We ran r²SCAN on a Ge dangling bond (backed by three Ge) with added H near the interface of GeO2 on Ge(001) (model 2) (distance from interface 1 into the Ge: 2.3 Å) (remark: one site in one model; shallow levels aren't counted; a lower structure may be missing) and found that its charge state stable for all Fermi levels in the Ge band gap is 0.00 e.